Computed values

ordered Hf<sub>0.6</sub>Ti<sub>0.4</sub>Se<sub>2</sub> [P-3m1], Va<sub>Se</sub> (q = 0) (site 2 of 5), 45-atom cell, from the pure elements by rVV10 -> energy of formation 1.9 eV
NiIn<sub>6</sub>Bi<sub>2</sub> [P31m], Bi<sub>i</sub> (q = 0), 27-atom cell, from the pure elements by r²SCAN (remark: doubtful: the cell, or its vacuum, may be too small for this result) -> energy of formation 0.1 eV